Calculations on Li2WO4 [R-3] with DFT-r2SCAN yield a computed smallest direct gap of 5.69 eV and a computed E_g^SOC of 5.60 eV. Experimentally, it has an optical gap of 4.1 eV (direct-transition Tauc fit, Kubelka-Munk Tauc plot).
With r²SCAN+rVV10, we obtain for RaGdCl5 [C2/c] a Bader partial charge averaged over Ra sites of 1.67 e, a Bader partial charge averaged over Gd sites of 2.13 e and a Bader partial charge averaged over Cl sites of -0.76 e.